DFT results

Mg₂Hg₃Te₅ (I4̄m2) was studied in PBEsol (remark: doubtful: the gap is so narrow that the bands may be inverted), where its directional harmonic mean hole mass ⟨1/mh*⟩⁻¹ equals 0.090 mₑ.

Within HSE06, Pb2MgSnS4 (P2/m) is found to have a V/N of 23.9 Å³/atom.

Within HSE06, GaSb (P4₂/mnm) is found to have a calculated E_gap of 0.70 eV. In the lab, GaSb (sphalerite, F-43m) shows a band gap of 0.7 eV.

Within r2SCAN, NiCuTe (P4/nmm) is found to have a cell parameter a of 4.068 Å, a unit-cell edge length c of 5.783 Å, a volumetric mass density of 8.671 g cm⁻³ and a ⟨dNN⟩ of 2.558 Å.

Within HSE06@PBE, β-SrCN2 (R-3m) is found to have a calculated minimum direct band gap of 5.341 eV.

Within HSE06, CaLa2Ga3 (P4/mmm) (+2.4% uniaxial strain along [001], other dimensions held) is found to have a calculated E_gap of 0.00 eV.

Within PBEsol, CoPd2Ni3As3 (Amm2) is found to have an enthalpy of formation of -0.31 eV per atom.

Al2BiSbO8 (Immm) was studied in SevenNet-l3i5 (machine-learned potential), where its enthalpy of formation equals -1.85 eV per atom.

Within PBEsol, PtPd₂ (Cmcm) (remark: without LO-TO splitting) is found to have a highest-frequency Γ mode without LO–TO splitting of 223 cm-1.

Ru₄AlGe₃ (Im3̄m) was studied in PET-OMAD-S (machine-learned potential), where its enthalpy of formation equals -0.44 eV per atom.

Within PET-OMAD-S (machine-learned potential), BaCaZn₂Al₂ (P3̄m1) is found to have a V/N of 24.3 Å³/atom.

Y₁₀PN (P2/m) ((001) biaxial strain, ε = +2%) was studied in PET-OMat-S (machine-learned potential) (remark: without LO-TO splitting), where its highest-frequency Γ mode without LO–TO splitting equals 360 cm-1.